First-principles data

According to PBEsol, a (11-20)-oriented surface of Al4Ag3 (R3m) (4.4 Å thick layer) has a DOS near EF (about ±0.2 eV) of 0.373 states/eV per atom.
According to PBEsol, a (001)-oriented surface of B1 yttrium monoantimonide (12.2 Å thick layer) has a DOS near EF (about ±0.2 eV) of 0.143 states/eV per atom.
At the r²SCAN level, a (10-10)-oriented surface of GaNiTi (P-62m) (11.6 Å thick layer) shows a DOS near EF (about ±0.2 eV) of 0.756 states/eV per atom.
At the r²SCAN level, the (10-10) surface of ScAuGe (P63mc) (3.7 Å film) shows a DOS near EF (about ±0.2 eV) of 1.058 states/eV per atom.
At the r2SCAN+SOC level, a (110)-oriented surface of ordered Hf0.5Zr0.5C (P4/mmm) (9.4 Å thick layer) shows a DOS near EF (about ±0.2 eV) of 0.124 states/eV per atom.
According to r2SCAN+rVV10, a (001)-oriented surface of lacunar spinel Ta4GaSe8 (10.3 Å thick layer) has a DOS near EF (about ±0.2 eV) of 0.346 states/eV per atom.
At the r²SCAN level, a (001) thin film of AgTi2 (ca. 12 Å thick) shows a DOS near EF (about ±0.2 eV) of 1.455 states/eV per atom.
At the PBE level, a (001)-oriented surface of zirconium disilicide (Fddd) (6.7 Å thick layer) shows a DOS near EF (about ±0.2 eV) of 0.715 states/eV per atom.
At the LDA level, BeSnAs2 (R3m) (remark: doubtful) shows a DOS near EF (about ±0.2 eV) of 0.027 states/eV per atom.
At the PBE level, a (001)-oriented surface of Co2MoB4 (Immm) (6.2 Å thick layer) shows a DOS near EF (about ±0.2 eV) of 0.648 states/eV per atom.
At the PBEsol level, Ni2MnGa (I4/mmm) shows a DOS near EF (about ±0.2 eV) of 0.444 states/eV per atom, a Fermi-surface average of vF of 4.523 10⁵ m/s, a spin polarisation of the electronic states near the Fermi level of 7.73 % and a largest atomic spin magnetic moment of 3.139 μ_B. As measured, Ni2MnGa (phase not stated) has an ordered moment of 2.8 μB (for Mn, 100 K, polarised neutron diffraction).
At the r²SCAN level, a (101)-oriented surface of Mn2BaP2 (I4/mmm) (7.2 Å thick layer) shows a DOS near EF (about ±0.2 eV) of 0.528 states/eV per atom, a spin polarisation of the electronic states near the Fermi level of 8.83 % and a largest atomic spin magnetic moment of 2.994 μ_B.
According to PBEsol, palladium has a DOS near EF (about ±0.2 eV) of 2.261 states/eV per atom and a Fermi-surface average of vF of 2.778 10⁵ m/s.
At the LDA level, a (110)-oriented surface of B11 AgZr (7.3 Å thick layer) shows a DOS near EF (about ±0.2 eV) of 0.953 states/eV per atom.
At the PBE level, a (110)-oriented surface of Ti2Hf (C2/m) (11.5 Å thick layer) shows a DOS near EF (about ±0.2 eV) of 1.206 states/eV per atom.
According to optB86b-vdW, a (110)-oriented surface of nickel monoxide (Fm-3m) (5.7 Å thick layer) (remark: doubtful) has a DOS near EF (about ±0.2 eV) of 1.025 states/eV per atom.
At the LDA level, AlCuTa2 (Pmmm) shows a DOS near EF (about ±0.2 eV) of 0.544 states/eV per atom and a Fermi-surface average of vF of 3.819 10⁵ m/s.
At the PBE level, a (100)-oriented surface of Sn4CuAu3 (C2/m) (5.5 Å thick layer) shows a DOS near EF (about ±0.2 eV) of 0.467 states/eV per atom.
At the LDA level, iron diantimonide (Pnnm) (remark: doubtful) shows a DOS near EF (about ±0.2 eV) of 0.614 states/eV per atom.
At the revPBE level, a (110)-oriented surface of copper (6.3 Å thick layer) (remark: doubtful) shows a DOS near EF (about ±0.2 eV) of 0.359 states/eV per atom.
According to PBEsol+D3(BJ)+SOC, a two-dimensional crystal of cupric selenide (P4/nmm) (layer count 2) has a DOS near EF (about ±0.2 eV) of 0.721 states/eV per atom.
At the r2SCAN+D3(BJ) level, 2H-niobium(IV) selenide shows a DOS near EF (about ±0.2 eV) of 0.911 states/eV per atom.
According to LDA, the (010) surface of SrZn2Si2 (Imm2) (8.9 Å film) (remark: doubtful) has a DOS near EF (about ±0.2 eV) of 0.403 states/eV per atom.
According to PBEsol, a (100)-oriented surface of MnLiAs (P4/nmm) (3.8 Å thick layer) (remark: not the ground state) has a DOS near EF (about ±0.2 eV) of 0.676 states/eV per atom, a spin polarisation of the electronic states near the Fermi level of -26.84 % and a largest atomic spin magnetic moment of 3.003 μ_B.
According to PBE, CoAl (R-3m) has a DOS near EF (about ±0.2 eV) of 0.877 states/eV per atom, a Fermi-surface average of vF of 3.508 10⁵ m/s, a spin polarisation of the electronic states near the Fermi level of -30.97 % and a largest atomic spin magnetic moment of 0.673 μ_B.
According to rev-vdW-DF2, Nb2CP (P63/mmc) has a DOS near EF (about ±0.2 eV) of 0.323 states/eV per atom.
According to PBEsol, a (100)-oriented surface of ordered Sn0.5Ge0.5 (C2/m) (16.1 Å thick layer) has a DOS near EF (about ±0.2 eV) of 0.460 states/eV per atom.
According to PBEsol, the (010) surface of Pd2GeSi (P21/m) (3.5 Å film) has a DOS near EF (about ±0.2 eV) of 0.534 states/eV per atom.
At the LDA level, a (001)-oriented surface of IrBa2O4 (I4/mmm) (13.1 Å thick layer) shows a DOS near EF (about ±0.2 eV) of 0.493 states/eV per atom.
At the r²SCAN level, the (001) surface of Ta4InTe4Se4 (F-43m) (16.5 Å film) shows a DOS near EF (about ±0.2 eV) of 0.415 states/eV per atom.
At the PBEsol level, AlPt (P4/mmm) shows a DOS near EF (about ±0.2 eV) of 0.344 states/eV per atom and a Fermi-surface average of vF of 8.860 10⁵ m/s.
At the r²SCAN level, a (010)-oriented surface of petříčekite (copper diselenide) (12.2 Å thick layer) shows a DOS near EF (about ±0.2 eV) of 0.499 states/eV per atom.